First-principles data

Within DFT-HSE06, an N dangling bond (backed by two Si) near the interface of SiO2 on Si3N4 (4.9 Å into the amorphous Si3N4 from interface 1, total charge +1, reaction: N-H → bare N + H on a nearby anion) (remark: one path at one site in one model; may include a change elsewhere in the stack; the products have a lower arrangement; not checked against measurements) is found to have an energy of the final state relative to the neutral passivated site alone and a hole at the valence edge of amorphous Si3N4 of 1.36 eV.